Computed values

compound  space group  method  result
LaZnGe  I41md  DFT-r2SCAN  average QTAIM atomic volume of La 23.6 Å^3; average QTAIM atomic volume of Zn 19.5 Å^3; average QTAIM atomic volume of Ge 26.2 Å^3
monoclinic ordered W0.5Mo0.5O3  P2_1/c  DFT-r2SCAN  E_hull 75 meV per atom; atomisation energy per atom 5.95 eV atom⁻¹; mass per unit volume 6.06 g/cm^3; energy of formation including the spin-orbit interaction -2.109 eV atom⁻¹
IrZnGa2  Cmcm  DFT-r2SCAN  occupation n_5d per Ir atom 8.2; mean energy of the filled iridium 5d states measured from the Fermi level -3.12 eV; occupation n_3d per Zn atom 10; mean energy of the filled zinc 3d states measured from the Fermi level -7.44 eV; occupation n_4s per Ga atom 1.1; mean energy of the filled gallium 4s states measured from the Fermi level -6.78 eV
Zn2GeSiP4  I-4  GW (G0W0 from r2SCAN)  calculated band gap 2.05 eV